Formula, Symmetry, Functional, Remark, E_f [eV/atom]
ordered AlTe0.5Se0.5, "P4/mmm, tetragonal", PET-MAD-S 1.6 (machine-learned potential), -, 0.08
Si2CO6, "C2, monoclinic", PBE+rVV10L, doubtful: it includes the strain energy of another functional's geometry, -2.17